Q: What does a mean-field microkinetic model on RPBE//rev-vdW-DF2 (worse than guessing on published processes) give for thermal ALD of Ru on Ru(10-15) using Ru(DMPD)2 and H2O (doses: 10 Pa for 2 s then 100 Pa for 10 s, with 5 s purges, dmpd: 2,4-dimethylpentadienyl) (remark: this model missed its lab check; every site acts as a step edge in the model; the precursor already loosens a ligand as it lands; the model has no sink for the precursor's carbon, so any that stays limits growth)?
A: The lower limit of the ALD temperature window (scanned from 50 to 400 °C) is 325 °C.